DFT results

An In atom (bonded to 6 O; 2.84 Å from the defect) at interstitial H (charge -1; as a hydroxyl; nearest metals Zn at 2.4 Å, Zn at 2.6 Å, In at 2.8 Å, Zn at 3.2 Å and In at 3.3 Å) in low-density a-InGaZnO4 model with ρ = 5.53 g·cm⁻³ was studied in HSE06 on r2SCAN geometries (remark: such values missed their lab check, which had only other elements; a learned potential made the glass; metals trap two of the electrons, and in HSE06 such forms are almost never as stable as charge +1; the sign means little, as η is near 1), where its quadrupole coupling C_Q of ¹¹⁵In equals 170 MHz.